Formula  Case  Method  Remark  Result
bare Ir(111)  Cl atom (bonded to In) of intact adsorbed InCl3, coverage 0.98 per nm²  PBEsol ΔSCF on r2SCAN+rVV10 geometries  not checked against measurements; at best metastable, as a reacted form is lower; a charge-transfer final state, so the main line may lie higher  Cl 2p3/2 binding energy shift relative to Cl bonded to In in gas-phase InCl3 (work function of the adsorbate-free surface added) -2.51 eV
hydroxylated m-HfO2(-111) with terminal and bridging OH coverages of 2.3 and 2.3 nm⁻²  Cl atom (in Cl4Ta; bonded to Ta, and to Hf of the surface; Cl-Ta 2.44 Å, Cl-surface Hf 2.81 Å) of the adsorbed product of the step O-H* + TaCl5 → O-TaCl4* + HCl, areal coverage of 0.76 per square nanometer  r2SCAN ΔSCF on r2SCAN+rVV10 geometries  not checked against measurements; the product may have lower forms  core-level Cl 2p3/2 binding-energy shift relative to Cl bonded to Ta in gaseous TaCl5, a mean over 5 such atoms -2.24 eV; Cl 2p3/2 CLS, initial-state component, relative to Cl bonded to Ta in TaCl5(g), 5-atom mean -1.19 eV; final-state effect on the Cl 2p3/2 BE shift, referenced to Cl bonded to Ta in the gas-phase TaCl5 molecule (average of 5 such atoms) -1.05 eV
fluorinated β-Ga2O3(010) (terminal F 2.9 nm⁻², bridging F 8.7 nm⁻²)  Cl atom (in Cl3Hf; bonded to Hf, and to Ga of the surface) of reacted HfCl4 (split into Cl3Hf (on F and Ga) and Cl (on Ga)), areal coverage of 0.73 per square nanometer  PBEsol ΔSCF on r2SCAN+rVV10 geometries  not checked against measurements; the surface is metastable, as it has a lower form; other products may be lower  Cl 2p3/2 core-level shift (CLS) from the line of Cl bound to Hf in gas-phase HfCl4 -0.35 eV
bare NiAl(110)  Cl atom (bonded to W) of intact adsorbed WCl6, coverage 1.08 per nm²  PBEsol ΔSCF on r2SCAN+rVV10 geometries  not checked against measurements; partly dissociated, with a bond stretched by over 18%; may be in another magnetic state; at best metastable, as a reacted form is lower; a charge-transfer final state, so the main line may lie higher  Cl 2p3/2 binding energy shift relative to Cl bonded to W in gas-phase WCl6 (work function of the adsorbate-free surface added) -3.25 eV